Simulation summary

WRuO4 (space group Cmmm, orthorhombic), (010) face, 6.8 Å film by GGA-PBEsol → average nearest-neighbor distance 1.943 Å, film thickness measured between the outermost atomic centers 6.266 Å, shortest nearest-neighbor distance 1.937 Å